First-principles data

formula; space group; case; theory; remark; average v_F [10⁵ m/s]
CrB-type calcium monosilicide; -; -; revTPSS; doubtful; 3.535
hexagonal niobium carbide (NbC); P6_3/mmc; -; SCAN; doubtful; 4.433
TiSe; P-6m2; -; r2SCAN+rVV10; -; 2.448
cubic RhAl3; Pm-3m; -; DFT (PBEsol); doubtful; 5.992
L12 ScAl3; Pm-3m; -; DFT (PBE); doubtful; 6.986
orthorhombic NbIr; Pmma; at the lattice parameters of WIr; DFT (PBE); doubtful; 4.394
hexagonal titanium (Ti); P6/mmm; -; DFT-LDA; -; 2.465
L12 TiPd3; -; at the lattice parameters of TiZn3; DFT (PBE); -; 2.404